{"compound": "intermetallic Sr4GaBi", "space_group": "C2/c, No. 15", "system": "In dopant on a Bi site (In_Bi), substituted fraction x = 1/4", "method": "r2SCAN+SOC", "electronic DOS in a window of about ±0.4 eV centered on the Fermi energy [states/eV per atom]": 0.673}
{"compound": "SnTe2", "space_group": "R-3m", "system": "sheet, 2 layers", "method": "HSE06+D3(BJ)", "work function [eV]": 5.09}
{"compound": "As2GaIn6PSb4", "space_group": "Cm, No. 8", "method": "PET-MAD-S 1.6+D3(BJ) (machine-learned potential)", "bulk modulus B [GPa]": 50}
{"compound": "ruthenium platinum phosphide RuPtP", "system": "(110) surface slab, ~8 Å thick, outermost Pt replaced by Ni", "method": "HSE06", "work function [eV]": 4.72}
{"compound": "yttrium platinum silicide Y2PtSi", "space_group": "P2_1/m, No. 11", "system": "(001) surface plane, d_slab = 7.3 Å", "method": "HSEsol+SOC", "remark": "doubtful: it includes the strain energy of another functional's geometry", "E_surf [J m-2]": 1.40}
{"compound": "scandium bismuth oxide Sc2BiO2", "space_group": "I4/mmm, No. 139", "system": "(101) surface plane, d_slab = 7.0 Å", "method": "HSE12", "theoretical electronic band gap [eV]": 0.00}
{"compound": "Hf2NbC3", "space_group": "P-3m1", "system": "Zr substituting for Nb, 1 in 4", "method": "rev-vdW-DF2", "remark": "doubtful: it includes the strain energy of another functional's geometry", "substitution energy [eV]": -0.64}
{"compound": "intermetallic InRhCu10", "space_group": "Cm, No. 8", "method": "r2SCAN", "mean atomic volume [Å³ per atom]": 12.5}